Compound & Symmetry & Theory & Remark & Result \\
\hline
AlCo$_7$KAs$_{24}$ & No. 146 & r2SCAN meta-GGA & the magnetic order is undecided & largest local moment 0.20 μ_B; magnetization 0.02 T; absolute value of the spin polarization at E$_F$ 84 %; energy change from FM to the most stable non-FM ordering 3 meV per magnetic atom \\
Sc$_6$MnCo$_2$O$_{12}$ & No. 141 & r2SCAN+U+rVV10 & the magnetic order is undecided & largest local moment 4.10 μ_B; magnetization 0.05 T; energy change from FM to the most stable non-FM ordering -3 meV per magnetic atom \\
Co$_2$SeS$_3$ & No. 4 & r2SCAN meta-GGA & - & largest local moment 1.16 μ_B; magnetization 0.26 T; absolute value of the spin polarization at E$_F$ 100 %; energy change from FM to the most stable non-FM ordering 71 meV per magnetic atom \\
Ni$_4$MnTh & No. 216 & r2SCAN meta-GGA & - & largest local moment 4.12 μ_B; magnetization 0.70 T; absolute value of the spin polarization at E$_F$ 38 %; energy change from FM to the most stable non-FM ordering 86 meV per magnetic atom \\